[HSE] V2Se3Te, sheet (remark: doubtful: the run may have ended in a false, metastable or unconverged electronic or spin state): maximum site-projected spin moment = 1.649 μ_B
[GGA-PBEsol] PrSc3B4O12 (space group R32, rhombohedral): maximum site-projected spin moment = 1.896 μ_B